Calculated properties

* vacant In site near the interface of Al2O3 with In-terminated InP(001), InP side of interface 1 (upper cation-terminated (001) face, against Al2O3), 3.5 Å deep, coordinated by 4 P: HSE06 (remark: one site in one model; one charge is only metastable; the defect moves or rebonds away from this site; this method missed its lab check) (+1/0) charge transition level above the VBM of InP 1.36 eV, distance below the InP CBM of the Fermi level at which charge states +1 and 0 have equal formation energy -0.03 eV, E_t − E_v (+1/0), a-Al2O3 3.10 eV, trap level (+1/0) below E_C of a-Al2O3 2.34 eV, (0/-3) charge transition level above the VBM of InP 1.45 eV, distance below the InP CBM of the Fermi level at which charge states 0 and -3 have equal formation energy -0.12 eV